DFT results

formula; space group; system; method; strain energy [meV atom⁻¹]; direction-averaged in-plane stress σ_ip (positive for tension) [GPa]
MgZnSiGeO6; R3, No. 146; ε_biax = +1.5% in the (0001) plane; rigid-ion Morse (force field); 6.414; 7.117
In6PAs3Sb2; P3m1, No. 156; ε_biax = -1.2% in the (0001) plane; DFT-PBE; 3.233; -1.213